First-principles data

With DFT-r2SCAN, we obtain for BaBiO3 (space group R3, rhombohedral) a formation energy of -1.9 eV per atom.